DFT results

LAK on r2SCAN geometries predicts that an In atom (neighbours O at 2.10, 2.10, 2.12, 2.22 and 2.33 Å; nearest metal Zn at 2.95 Å; 2.51 Å from the defect) at an O vacancy (charge +1; the missing O was bonded to 1 In and 3 Ga; nearest metals Ga at 2.0 Å, Ga at 2.3 Å, Ga at 2.4 Å, In at 2.5 Å and Ga at 3.7 Å) in InGaZnO4 (amorphous) (remark: not checked against measurements; a learned potential made the glass; it may ionize in a larger cell; the isotropic part lacks core polarization; this form is never the stable one in HSE06) has a ¹¹⁵In isotropic hyperfine coupling constant of 84.0 MHz, a principal value of A(¹¹⁵In) with the smallest magnitude of 81.0 MHz, a ¹¹⁵In A-tensor principal value (middle by absolute value) of 82.0 MHz and an A_max(¹¹⁵In) (hyperfine principal value of largest magnitude) of 90.0 MHz. DFT-r2SCAN gives an In atom (neighbours O at 2.04, 2.06, 2.06, 2.13 and 2.64 Å; nearest metal Zn at 2.81 Å; 4.97 Å from the defect) at an O vacancy (charge +1; the missing O was bonded to 2 In and 1 Ga; nearest metals Ga at 1.8 Å, In at 2.5 Å, In at 2.5 Å, Zn at 2.9 Å and Ga at 3.0 Å) in amorphous phase of In-Ga-Zn-O with 2:3:1 cation stoichiometry (remark: not checked against measurements; a learned potential made the glass; it may ionize in a larger cell; this method's Ga and In couplings were 30 to 70% too small in two measured radicals; the isotropic part lacks core polarization; this form is never the stable one in HSE06) a ¹¹⁵In isotropic hyperfine coupling constant of 306 MHz, a principal value of A(¹¹⁵In) with the smallest magnitude of 300 MHz, a ¹¹⁵In A-tensor principal value (middle by absolute value) of 301 MHz and an A_max(¹¹⁵In) (hyperfine principal value of largest magnitude) of 316 MHz. HSE06 on r2SCAN geometries gives an In atom (neighbours O at 2.07, 2.13, 2.15, 2.21, 2.27 and 2.43 Å; nearest metal Ga at 2.94 Å; 4.46 Å from the defect) at an O vacancy holding one H (charge 0; as H on metal; the missing O was bonded to 2 In and 1 Ga; nearest metals In at 2.0 Å, In at 2.1 Å, In at 3.4 Å, In at 3.5 Å and In at 3.7 Å) in amorphous In-Ga-O with In:Ga = 3:1 (remark: not checked against measurements; a learned potential made the glass; this method's Ga and In couplings were 30 to 70% too small in two measured radicals; the isotropic part lacks core polarization; this form is never the stable one in HSE06) a ¹¹⁵In isotropic hyperfine coupling constant of 39.9 MHz, a principal value of A(¹¹⁵In) with the smallest magnitude of 38.2 MHz, a ¹¹⁵In A-tensor principal value (middle by absolute value) of 38.7 MHz and an A_max(¹¹⁵In) (hyperfine principal value of largest magnitude) of 42.7 MHz. LAK on r2SCAN geometries gives an In atom (neighbours O at 2.03, 2.12, 2.14, 2.21 and 2.24 Å; nearest metal Zn at 3.04 Å; 4.92 Å from the defect) at an O vacancy holding one H (charge 0; as H on metal; the missing O was bonded to 2 In and 2 Zn; nearest metals In at 2.0 Å, Zn at 2.1 Å, In at 2.2 Å, Zn at 2.3 Å and Zn at 3.0 Å) in amorphous In-Zn-O with In:Zn = 1:1 (remark: not checked against measurements; a learned potential made the glass; it may ionize in a larger cell; the isotropic part lacks core polarization; this form is never the stable one in HSE06) a ¹¹⁵In isotropic hyperfine coupling constant of 31.0 MHz, a principal value of A(¹¹⁵In) with the smallest magnitude of 20.0 MHz, a ¹¹⁵In A-tensor principal value (middle by absolute value) of 22.0 MHz and an A_max(¹¹⁵In) (hyperfine principal value of largest magnitude) of 51.0 MHz. LAK on r2SCAN geometries predicts that an In atom (neighbours O at 2.02, 2.05, 2.17, 2.28 and 2.49 Å; nearest metal Ga at 3.18 Å; 1.97 Å from the defect) at an O vacancy (charge +1; the missing O was bonded to 3 In; nearest metals In at 2.0 Å, In at 2.1 Å, In at 2.5 Å, Ga at 3.4 Å and In at 3.4 Å) in amorphous In-Ga oxide (In:Ga = 1:1) (remark: not checked against measurements; a learned potential made the glass; the isotropic part lacks core polarization; this form is never the stable one in HSE06) has a ¹¹⁵In isotropic hyperfine coupling constant of 446 MHz, a principal value of A(¹¹⁵In) with the smallest magnitude of 409 MHz, a ¹¹⁵In A-tensor principal value (middle by absolute value) of 417 MHz and an A_max(¹¹⁵In) (hyperfine principal value of largest magnitude) of 511 MHz. DFT-r2SCAN gives an In atom (neighbours O at 2.06, 2.08, 2.15 and 2.15 Å; nearest metal Ga at 2.97 Å; 2.15 Å from the defect) at an O vacancy (charge +1; the missing O was bonded to 1 In, 2 Ga and 1 Zn; nearest metals Ga at 1.8 Å, Ga at 1.9 Å, In at 2.2 Å, Zn at 2.2 Å and In at 3.7 Å) in amorphous phase of In-Ga-Zn-O with 2:1:1 cation stoichiometry (remark: not checked against measurements; a learned potential made the glass; this method's Ga and In couplings were 30 to 70% too small in two measured radicals; the isotropic part lacks core polarization; this form is never the stable one in HSE06) a ¹¹⁵In isotropic hyperfine coupling constant of 711 MHz, a principal value of A(¹¹⁵In) with the smallest magnitude of 685 MHz, a ¹¹⁵In A-tensor principal value (middle by absolute value) of 688 MHz and an A_max(¹¹⁵In) (hyperfine principal value of largest magnitude) of 760 MHz. HSE06 on r2SCAN geometries gives an In atom (neighbours O at 2.13, 2.15, 2.16, 2.23, 2.30 and 2.35 Å; nearest metal Zn at 3.01 Å; 4.98 Å from the defect) at an O vacancy (charge +1; the missing O was bonded to 2 In and 2 Zn; nearest metals In at 1.7 Å, In at 2.1 Å, Zn at 2.4 Å, Zn at 2.7 Å and Zn at 2.9 Å) in amorphous phase of In-Ga-Zn-O with 5:1:6 cation stoichiometry (remark: not checked against measurements; a learned potential made the glass; it may ionize in a larger cell; this method's Ga and In couplings were 30 to 70% too small in two measured radicals; the isotropic part lacks core polarization; this form is never the stable one in HSE06) a ¹¹⁵In isotropic hyperfine coupling constant of 63.5 MHz, a principal value of A(¹¹⁵In) with the smallest magnitude of 61.4 MHz, a ¹¹⁵In A-tensor principal value (middle by absolute value) of 61.5 MHz and an A_max(¹¹⁵In) (hyperfine principal value of largest magnitude) of 67.6 MHz. DFT-r2SCAN predicts that an In atom (neighbours O at 2.10, 2.13, 2.15, 2.21 and 2.38 Å; nearest metal Zn at 3.00 Å; 2.2 Å from the defect) at an O vacancy (charge +1; the missing O was bonded to 1 In and 2 Zn; nearest metals Zn at 1.7 Å, Zn at 2.2 Å, In at 2.2 Å, Zn at 2.8 Å and In at 3.2 Å) in amorphous In-Ga-Zn oxide (In:Ga:Zn = 1:1:2) (remark: not checked against measurements; a learned potential made the glass; it may ionize in a larger cell; this method's Ga and In couplings were 30 to 70% too small in two measured radicals; the isotropic part lacks core polarization; this form is never the stable one in HSE06) has a ¹¹⁵In isotropic hyperfine coupling constant of 701 MHz, a principal value of A(¹¹⁵In) with the smallest magnitude of 680 MHz, a ¹¹⁵In A-tensor principal value (middle by absolute value) of 681 MHz and an A_max(¹¹⁵In) (hyperfine principal value of largest magnitude) of 741 MHz. HSE06 on r2SCAN geometries gives an In atom (neighbours O at 2.10, 2.12, 2.18, 2.20, 2.26 and 2.38 Å; nearest metal Ga at 2.95 Å; 4.54 Å from the defect) at an O vacancy holding one H (charge 0; as H on metal; the missing O was bonded to 3 Ga; nearest metals Ga at 1.7 Å, Ga at 1.8 Å, Ga at 2.2 Å, Ga at 3.4 Å and Ga at 3.5 Å) in amorphous In-Ga-O with In:Ga = 1:5 (remark: not checked against measurements; a learned potential made the glass; it may ionize in a larger cell; this method's Ga and In couplings were 30 to 70% too small in two measured radicals; the isotropic part lacks core polarization; this form is never the stable one in HSE06) a ¹¹⁵In isotropic hyperfine coupling constant of 87.0 MHz, a principal value of A(¹¹⁵In) with the smallest magnitude of 86.0 MHz, a ¹¹⁵In A-tensor principal value (middle by absolute value) of 86.0 MHz and an A_max(¹¹⁵In) (hyperfine principal value of largest magnitude) of 88.0 MHz. DFT-r2SCAN gives an In atom (neighbours O at 2.09, 2.09, 2.11, 2.19 and 2.24 Å; nearest metal Zn at 3.09 Å; 2.74 Å from the defect) at interstitial H (charge 0; as unbonded H; nearest metals Zn at 2.3 Å, Ga at 2.5 Å, Zn at 2.7 Å, Ga at 2.7 Å and In at 2.7 Å) in amorphous phase of In-Ga-Zn-O with 1:2:1 cation stoichiometry (remark: a learned potential made the glass; this method's Ga and In couplings were 30 to 70% too small in two measured radicals; the isotropic part lacks core polarization; this form is never the stable one in HSE06) a ¹¹⁵In isotropic hyperfine coupling constant of -75.7 MHz, a principal value of A(¹¹⁵In) with the smallest magnitude of -74.3 MHz, a ¹¹⁵In A-tensor principal value (middle by absolute value) of -75.8 MHz and an A_max(¹¹⁵In) (hyperfine principal value of largest magnitude) of -77.0 MHz. LAK on r2SCAN geometries gives an In atom (neighbours O at 2.11, 2.16, 2.17, 2.21 and 2.46 Å; nearest metal Zn at 3.02 Å; 2.11 Å from the defect) at an O vacancy (charge +1; the missing O was bonded to 3 In and 1 Zn; nearest metals Zn at 1.9 Å, In at 2.1 Å, In at 2.2 Å, In at 2.8 Å and Zn at 3.0 Å) in amorphous phase of In-Ga-Zn-O with 5:1:3 cation stoichiometry (remark: not checked against measurements; a learned potential made the glass; it may ionize in a larger cell; the isotropic part lacks core polarization; this form is never the stable one in HSE06) a ¹¹⁵In isotropic hyperfine coupling constant of 1491 MHz, a principal value of A(¹¹⁵In) with the smallest magnitude of 1447 MHz, a ¹¹⁵In A-tensor principal value (middle by absolute value) of 1448 MHz and an A_max(¹¹⁵In) (hyperfine principal value of largest magnitude) of 1577 MHz.